First-principles data

K$_{3}$OBr(100) surface (space group P4/mbm, #127), slab thickness = 7.3 Å by r²SCAN → conduction band minimum below the vacuum level 0.74 eV